Simulation summary

Formula	Space group	System	Method	Remark	Result
amorphous In_1Ga_3Zn_2O_x	-	-	r2SCAN	a learned potential made the glass	share of In atoms with coordination number 4 3 %; share of In atoms with coordination number 5 53 %; share of In atoms with coordination number 6 44 %
a-InGaO (In:Ga = 3:1)	-	O atom (bonded to 3 In at 2.13 to 2.24 Å), quenched structure 2, no defects	r2SCAN with semicore states	such values missed their lab check; a learned potential made the glass	quadrupole coupling C_Q of ¹⁷O 3.65 MHz
additional Ru atom in F-doped silica glass (SiOF) with 7% F	-	average of the lowest-energy sites of the cells	PBEsol on r2SCAN geometries	not checked against measurements; the glass is a bond-switching model	transition level above valence band (+2/+1) 1.16 eV; transition level above valence band (+1/0) 2.68 eV; transition level above valence band (0/-1) 3.96 eV
tetragonal P42/nmc ZrO$_{2}$	-	in-plane cell vectors of the polar phase's (011) plane scaled by +1% biaxial strain, own orientation of lowest energy	r2SCAN	not checked against measurements	mean optical permittivity 5.03
gaseous Se(iPr)2	-	name: diisopropylselenium	B2GP-PLYP-D3(BJ)//ωB97X-D3(BJ)	not checked against measurements	adiabatic ionization energy 7.83 eV
a-C:H (36 at.% H, C$_{96}$H$_{54}$)	-	one Xe atom, at the TS in the bottleneck ring (17 C) of one supercell, centered 1.47 Å from the nearest atom of the undistorted network, nearest contact 2.27 Å (Xe–H)	r2SCAN+rVV10	the glass is a bond-switching model	harmonic wavenumber of the guest with the glass held still (highest mode) 180 cm-1; harmonic wavenumber of the guest with the glass held still (2nd highest mode) 150 cm-1
clean (110) surface of tungsten	-	reaction MoO2Cl2 → MoO2Cl* + Cl* at a full inhibitor layer of trimethoxy(propyl)silane (bound by Si(nPr)(OMe)3 → SiC5H13O2* + CH2O* + ½ H2; 2.0 per nm²), supercell area of 1.48 nm²	r2SCAN+rVV10	not checked against measurements; the inhibitors move aside, over an unknown barrier	reaction energy (from the separated reactants to the adsorbed products) -2.45 eV
F interstitial in amorphous Ga-Zn-O (Ga:Zn = 1:5)	-	site of a twofold-coordinated fluoride anion at charge -1, F–Ga and F–Zn distances of 1.89 and 2.01 Å respectively, Fermi energy at the conduction band edge, with respect to ½F$_{2}$	r2SCAN	a learned potential made the glass; not checked against measurements; one site in one model	formation energy (charge -1) -3.50 eV
TiSi	Pnma	W substituting for Si	RPBE + defect scattering theory	not checked against measurements; only the initial slope, as a whole at.% may add far less	residual resistivity in the dilute limit (averaged over directions) 74.5 μΩ cm per at.%
p(2×2) asymmetric-dimer reconstruction of clean Si(100)	-	N atom (bonded to 3 Si of the surface) of reacted NF3 (split into N (on Si) and 3 × F (on Si)), coverage 0.85 × 10¹⁴ cm⁻²	HSE06 ΔSCF on r2SCAN+rVV10 geometries	not checked against measurements; other products may be lower	core-level N 1s binding-energy shift (relative to N bonded to 3 F in gaseous NF3) -12.10 eV
gaseous ReO2(OMe)⁻	-	doublet, anion of: methoxodioxorhenium	ωB97X-D3(BJ)	-	shortest Re-O distance (center to ligand) 1.721 Å; longest Re-O distance (center to ligand) 1.935 Å; smallest O-Re-O angle 117 degrees; largest O-Re-O angle 125 degrees
bcc Fe	Im-3m	Mn on Fe's site	RPBE	this method missed its lab check	change in formation energy at a hydrostatic volume change of -1.5% 60 meV; change in formation energy at a hydrostatic volume change of +1.5% -67 meV; change in formation energy at -2% biaxial strain in the (110) plane 98 meV; change in formation energy at +2% biaxial strain in the (110) plane -88 meV; change in formation energy at -1% strain under uniaxial stress along [100] 12 meV; change in formation energy at +1% strain under uniaxial stress along [100] -13 meV
gaseous Mg(CF3)Cl⁺	-	doublet, cation of: chloro(trifluoromethyl)magnesium	ωB97X-D3(BJ)	-	Hirshfeld charge on the Mg atom 0.96 e; Hirshfeld charge on the trifluoromethyl ligand 0.28 e; Hirshfeld charge on the Cl atom -0.24 e; Hirshfeld spin population on the Mg atom 0.14; Hirshfeld spin population on the trifluoromethyl ligand 0.83; Hirshfeld spin population on the Cl atom 0.02
Ir_4/TiO$_{2}$(110) (rutile, clean surface)	-	not reacted with the substrate	r2SCAN+rVV10	this method missed its lab check; depends on the slab's thickness	energy of the heaped or upright form less the flat-lying form 0.26 eV
removal of one hydrogen atom from an isolated CoH$_{2}$ molecule to leave CoH	-	-	CCSD(T)//ωB97X-D3(BJ)	not checked against measurements; spin-contaminated	bond dissociation energy at 0 K 2.53 eV
OsAl	Pm-3m	Os on Al's site paired with one Al vacancy	PBEsol	the same calculation in r2SCAN missed its lab check on diffusion in compounds; its lowest form is Os vacancy plus 2 × Os on Al's site	effective formation energy (stoichiometric crystal at 300 °C) 2.21 eV
elementary step AlH$_{2}$F* + * → AlH$_{2}$* + F* on Rh(111)	-	-	optB88-vdW//rev-vdW-DF2	this method puts whole depositions too far uphill; a bond is so stretched that an adsorbate may be little more than its pieces	reaction energy (each species adsorbed separately) 2.18 eV
monoclinic HfO2	P21/c	vacancy of Hf, charge -3, spin 1/2, about C1 symmetry, nucleus: Hf with 7 O at 1.95 to 2.28 Å, 4.65 Å from the atom with the most spin	DD-PBE0 on HSE06 geometries	this charge is never the stable one	net spin on the atom (in its Voronoi cell) 0.000 electrons
monoclinic (P21/c) HfO2 with Si on 6.25% of the cation sites, with the dopants filling adjacent cation planes in turn, normal to the polar phase's b axis	-	stress-free, Hf30Si2O64 cell	PBEsol	not checked against measurements	energy relative to the polar Pca21 phase -56.0 meV per formula unit
CH$_{2}$CH* → C$_{2}$H$_{2}$* + H* on Co/Si-terminated CoSi(100)	-	-	r2SCAN+rVV10//rev-vdW-DF2	the same calculation in rev-vdW-DF2 missed its lab check; the slab's lower magnetic state isn't used	activation barrier from the adsorbed reactant 1.38 eV
single Ru adatom at an Sn-decorated B step of Ru(0001) (triangular microfacet, Sn in every third edge site)	-	-	RPBE	the same calculation in r2SCAN+rVV10 missed its lab check on metal adatoms; functionals disagree on its spin; the added element's arrangement is assumed	adsorption energy at the step's foot, from the free atom (negative if bound) -5.124 eV
AlN	P6$_{3}$mc	ordered Sc-for-Al substitution (1 per 6 Al sites), B4 parent lattice, cell formula Al$_{5}$ScN$_{6}$, cell symmetry P31m, total charge 0, tensile axis [0001], uniaxial stress conditions	RPBE	-	true tensile stress (at 1% tensile strain) 2.33 GPa; true tensile stress (at 2.5% tensile strain) 5.99 GPa; true tensile stress (at 5% tensile strain) 12.3 GPa; true tensile stress (at 7.5% tensile strain) 18.4 GPa; true tensile stress (at 10% tensile strain) 24.0 GPa; true tensile stress (at 12.5% tensile strain) 28.6 GPa
bare Mo(110) vs. methylated amorphous SiO$_{2}$ standing in for SiOCH, σ(Si-CH$_{3}$) = 2.8 nm⁻², σ(OH) = 1.4 nm⁻²	-	initial uptake of bis(ethylcyclopentadienyl)ruthenium after the inhibitor 3-hexyne (100 Pa; a full layer wherever it stays), under 10 Pa of precursor	transition-state theory on rev-vdW-DF2//r2SCAN+rVV10 (no better than guessing on published processes)	this method missed its lab check on sticking probabilities; first steps on ideal surfaces, not a film's selectivity; one patch of a glass that a learned potential made; the limits are for a further step that takes 1 s or no time; the slab may have a lower form; this approach missed its lab check on selectivity; uptake on Mo(110) is rough; uptake on SiOCH may be too high	lower limit of log10 of the uptake rate on Mo(110) over that on SiOCH (150 °C) -1.0; upper limit of log10 of the uptake rate on Mo(110) over that on SiOCH (150 °C) 1.9
Cl-covered Pt(111) (3.7 Cl atoms per nm² on the terrace)	-	etch step *PtCl + *Cl → PtCl2(g) (the Pt is an adatom, and takes Cl from the terrace), cell area 1.07 nm²	r2SCAN+rVV10	not checked against measurements; its electronic state is in doubt; the open-shell product is less sure	reaction energy (to the separated products) 3.08 eV; desorption energy of the gaseous product 3.33 eV; desorption energy of the gaseous product (from its lowest adsorbed form found) 3.57 eV
Nb	Im$\bar{3}$m	CTB on (112), after in-plane rigid-body translation from the ideal configuration	LDA on r2SCAN geometries	not checked against measurements	fault energy 273 mJ/m²
4H-SiC	P63mc	F on C's site next to a vacancy of Si, 4H polytype, charge -2, spin 1/2, on the hexagonal site of Si and the quasi-cubic site of C, about C1 symmetry	DD-PBE0 on HSE06 geometries	-	net spin on all the C atoms 0.93 electrons; net spin on all the F atoms 0.01 electrons; net spin on all the Si atoms 0.06 electrons
gaseous ZnCl(NSi2H6)	-	name: chloro(disilylamido)zinc	ωB97X-D3(BJ)	-	zero-point energy 1.588 eV
β-Si$_{3}$N$_{4}$(0001) with 6.0 × 10¹⁴ NH$_{2}$/cm² and 6.0 × 10¹⁴ NH/cm²	-	etch step (*N)2(*NH)GeF + HF(g) + H2O(g) → (*N)2GeF2···*NH2 + H2O(g) (HF adding across the Ge-N back bond (to *NH), with H2O as the proton's relay; Ge in place of the reacting Si atom), in-plane cell area of 1.50 nm²	HSE06-D3(BJ)//r2SCAN+rVV10 with a ωB97M-V cluster correction	not checked against measurements	co-adsorption energy of both molecules before reaction (negative if bound) -1.13 eV; reaction energy (from the separated reactants to the separated products) -0.01 eV; reaction energy (from the separated reactants to the adsorbed products, before desorption) -0.62 eV; desorption energy of the gaseous product 0.62 eV
capacitor stack at 0 V (film: wurtzite Ga$_{0.67}$Sc$_{0.33}$N (0001), both electrodes: N-terminated WN (0001))	-	8 cation layers, cation-ordered alloy with the minority species in zigzag chains, NiAs-structured WN strained into lattice match with the film, sharp-interface monodomain model	RPBE on r2SCAN+rVV10 geometries	the same calculation in HSE06 missed its lab check; an electrode reconstructed	electron barrier (interface that the polarization points away from) 2.69 eV; electron barrier (interface that the polarization points toward) 2.24 eV; hole barrier (interface that the polarization points away from) 0.45 eV; hole barrier (interface that the polarization points toward) 0.91 eV
amorphous SiO2 with 2.1 OSiMe3 and 2.1 OH per nm²	-	surface Si atom (bonded to O and 2 C, and to O of the adsorbate; 1.3 Å below the adsorbate-free surface's top heavy atom) beside reacted acetic acid (turned into C3H7O2 (with CH3 from the slab, on Si)), coverage 0.69 per nm²	r2SCAN+rVV10	one small patch, and a learned potential made the glass; the surface is metastable, as it has a lower form; other products may be lower	bond length Si-O 1.65 Å; bond length Si-C 1.85 Å; bond length Si-O (to the adsorbate) 1.64 Å
HCOOH on the diamond (100) (2×1) reconstructed surface with each dimer atom capped by one H	-	adsorbed as the whole molecule, 0.99 per square nanometre	r2SCAN+rVV10	-	shortest nonbonded distance from adsorbate H to surface H 2.12 Å; largest change in C-O bond length on adsorption -0.005 Å; largest change in O-H bond length on adsorption 0.004 Å; largest change in C-H bond length on adsorption 0.001 Å
a-GaZnO (Ga:Zn = 5:1)	-	O atom (bonded to 3 Ga; to 3 Ga and 1 Zn without the defect; 3.78 Å from the defect) at interstitial H (charge -1; as a hydroxyl; nearest metals Ga at 2.3 Å, Zn at 2.8 Å, Ga at 3.0 Å, Ga at 3.1 Å and Ga at 3.1 Å)	r2SCAN	not checked against measurements; a learned potential made the glass; metals trap two of the electrons, and in HSE06 such forms are almost never as stable as charge +1; without the cell's charged background, about 0.2 eV higher per unit of positive charge; with the core hole its sign may differ	initial-state O 1s binding-energy shift (relative to its element's mean in the defect-free film) -0.23 eV; initial-state O 1s binding-energy shift (relative to the same atom without the defect) -0.33 eV